Compound & Symmetry & Case & Theory & Result \\
\hline
AgCuZrS3 & #63 & - & r2SCAN & mass density 5.337 g cm⁻³; nearest-neighbor distance averaged over all atoms 2.431 Å; length of lattice vector a 3.668 Å; unit cell dimension b 12.38 Å; unit-cell edge length c 9.835 Å; average distance between Ag and its 6 nearest neighbours 2.894 Å \\
MgGeSbAs & I212121 & 1 + 1 superlattice & HSE06 & mass density 4.390 g cm⁻³; nearest-neighbor distance averaged over all atoms 2.552 Å; length of lattice vector a 6.108 Å; unit cell dimension b 6.249 Å; unit-cell edge length c 11.64 Å; average distance between As and its 4 nearest neighbours 2.559 Å \\
Ba8PbGeP2 & P4/mmm & 1 + 1 superlattice & r2SCAN & mass density 4.746 g cm⁻³; nearest-neighbor distance averaged over all atoms 3.404 Å; length of lattice vector a 5.632 Å; unit-cell edge length c 15.89 Å; average distance between Ge and its 8 nearest neighbours 3.451 Å; average distance between Pb and its 8 nearest neighbours 3.567 Å \\
ordered Mo0.5W0.5CrNi & #44 & SL with (m, n) = (1, 1) & r2SCAN & mass density 11.20 g cm⁻³; nearest-neighbor distance averaged over all atoms 2.444 Å; length of lattice vector a 4.561 Å; unit cell dimension b 4.769 Å; unit-cell edge length c 6.829 Å; average distance between W and its 16 nearest neighbours 2.798 Å \\